Au5NbPd3 (Imm2, No. 44); r2SCAN meta-GGA (remark: doubtful); energy of mixing ΔE_mix (reference states: NbPd8 and NbAu8, both in space group I4/mmm) -63.59 meV per atom